| formula | system | functional | remark | energy relative to the polar phase [meV per 5-atom cell] |
|---|---|---|---|---|
| single quintuple layer of Al₂SSe₂ in the α-In₂Se₃ type with S-Al-Se-Al-Se atomic sheets from the bottom | the polar form is the one with its fourfold metal below, in a form with sixfold metals and the middle anion off-centre, on the polar form's lattice | PBEsol | not checked against measurements | 0.40 |